Calculated properties

Within r2SCAN+rVV10, orthorhombic FeNi₂Bi (space group No. 53) is found to have an average volume per atom of 17.3 Å^3/atom.
ScOsO4 (space group P21212) was studied in r2SCAN, where its maximal altermagnetic spin-splitting energy equals 0.26 eV, its avg. altermagnetic splitting ΔE_avg equals 0.049 eV and its energy by which the lowest altermagnetic ordering is favored over its best non-AM competitor equals 0.7 meV per magnetic atom.
Ag5PO4 (space group P2) was studied in r2SCAN+rVV10, where its theoretical energy gap equals 0.00 eV.
monoclinic KAg₃Te₂ (space group No. 12) was studied in HSE06, where its theoretical energy gap equals 0.89 eV.
Within r2SCAN, cubic HfWRu (space group No. 216) is found to have a crystallographic density D_x of 13.23 g/cm^3, an E_compound − E_competing phases of 852 meV/atom, an atomization energy per atom of 6.60 eV atom⁻¹ and a density of states at the Fermi level of 0.82 per eV per atom.
Within DD-r2SCANH with spin-orbit coupling, Tl3In2O5(OH)5 (space group Pm) is found to have a theoretical energy gap of 2.31 eV.
Within r2SCAN+U, CaFeRuO4 (space group Pnma) is found to have a net spin moment of 0.00 Bohr magnetons per atom.
Within r2SCAN+rVV10, monoclinic BaIr(PO₄)₂ (space group No. 12) is found to have a bulk modulus B of 76 GPa.